Simulation summary

Compound & Space group & System & Theory & Remark & net spin magnetic moment per cell [μB] \\
\hline
CuPbF6 & P-1 & Au substituting for Cu, 1 in 4 & DFT (r2SCAN) & doubtful: the run may have ended in a false, metastable or unconverged electronic or spin state & 2 \\